formula & space group & system & observed & method & remark & result \\
\hline
Bi4Al2S9 & P-3c1 & - & - & derived from AMSET without the carriers' screening of phonons (r2SCAN's bands fitted to HSE06's, with spin-orbit coupling), and from the phonons' Boltzmann equation (r2SCAN+rVV10) & - & peak p-type ZT at 600 K with the lattice thermal conductivity scaled from 300 K 0.217 \\
Cu$_{3}$BaO$_{4}$ & Cmmm & - & - & r2SCAN+U, quasi-harmonic to first order & - & directionally averaged coefficient of linear thermal expansion α$_{L}$ at 300 K from r2SCAN+U 11.2 ppm/°C; average linear CTE (300–1000 K, r2SCAN+U) 12.3 ppm/°C; average Grüneisen parameter at 300 K (r2SCAN+U) 0.93; isochoric thermal pressure coefficient γ$_{V}$ at 300 K from r2SCAN with a Hubbard U correction 2.12 MPa/K \\
SrAg2Si2 & I4/mmm & (112) surface & - & DFT-r2SCAN & - & work function 3.9 eV \\
Ga$_{2}$MoTi$_{3}$ & Cmmm & - & - & DFT-r2SCAN & - & K$_{0}$ 149 GPa \\
AuK$_{3}$Si$_{4}$ & Pmmn & - & - & DFT-r2SCAN & - & ΔE$_{f}$ -0.2 eV/atom \\
AlB2-type hafnium diboride & - & - & density 11.2 g/cm³ (AlB2 type, X-ray density), cohesive energy 494 kcal/mol (derived from formation enthalpy at 298 K) & r2SCAN+rVV10 & - & volumetric mass density 11.27 g/cm³; energy above the convex hull of competing phases -276 meV per atom; crystal binding energy relative to isolated atoms 7.53 eV/atom; N(E$_{F}$) 0.09 per eV per atom \\
BaCuScTe3 & Cmcm & - & - & r2SCAN+rVV10 & - & net magnetization 0.0 μ_B/atom \\
eta-carbide-type Pd$_{2}$Zr$_{4}$O & - & - & - & DFT-r2SCAN & - & hyperbolic bandwidth 0.00 eV; chroma 7; L* value 72; a* (+ red, − green) 7; CIELAB yellow-blue coordinate b* 0.0; lowest of the three principal plasma energies 1.81 eV \\
manganese(II) tungstate & P2/c & - & - & DFT-r2SCAN & without scattering by spins & phononic thermal conductivity κ$_{ph}$ parallel to the crystallographic a axis at 300 K from the BTE at the r2SCAN level 5.19 W m-1 K-1; lattice thermal cond. κ$_{latt}$ ∥ b (T = 300 K, r2SCAN, Boltzmann eq.) 3.67 W m-1 K-1; κ$_{L}$ along c at 300 K (r2SCAN-BTE) 7.84 W m-1 K-1; mean κ$_{lat}$ at 300 K with no phonon–isotope scattering (r2SCAN phonon BTE) 5.59 W m-1 K-1; κ$_{L}$ along the highest-κ direction at 300 K (r2SCAN, BTE) 7.89 W m-1 K-1 \\
chalcopyrite SnMgAs$_{2}$ & - & - & - & HSE06+D3 & - & atomic volume 26 A^3/atom \\
(0 0 1)-oriented HgAg$_{2}$GeTe$_{4}$ surface & I$\bar{4}$2m & - & - & r2SCAN+rVV10 & - & surface energy per unit area 0.3 J/m² \\
Mo$_{2}$Gd$_{5}$O$_{12}$ & C2/m & - & - & DFT-r2SCAN & - & atomic volume 14 A^3/atom \\
MnV$_{3}$Ta$_{2}$ & R$\bar{3}$m & - & - & the Boltzmann equation for a metal (on r2SCAN's electron-phonon coupling, with PBEsol's spin-orbit correction) & - & r2SCAN electron mean free path at 300 K, including any spin-orbit correction 13.3 nm; r2SCAN electron-phonon resistivity at 300 K, SOC-corrected where applicable 14.01 μΩ cm; r2SCAN square-wire resistivity ρ (w = 8 nm, T = 300 K, any SOC correction included) 24.2 μΩ cm; Drude momentum relaxation time of electrons at 300 K in r2SCAN, with any spin-orbit coupling correction included 23.2 fs; resistivity anisotropy ρ$_{max}$/ρ$_{min}$ (r2SCAN, with any spin-orbit correction) 1.30; minimum over directions of the phonon-limited resistivity ρ at 300 K (r2SCAN, with SOC correction if any) 11.85 μΩ cm \\
(1 0 0)-oriented Sr$_{8}$K surface & I4/mmm & - & - & DFT-r2SCAN & - & surface energy per unit area 0.3 J/m² \\
Zn2Fe3CrO8 & R-3m & gap: G0W0, wavelength: 365, period: 100, width: 30, height: 150 & - & r2SCAN+U with the gap of VASP's G0W0@r2SCAN, with independent particles & - & thin-film refractive index (n) at λ = 365 nm 2.51; imaginary part of the film's refractive index at 365 nm 0.27 \\
(0 1 2)-oriented In$_{4}$IrCa surface & Pmma & - & - & DFT-r2SCAN & - & surface energy per unit area 0.9 J/m² \\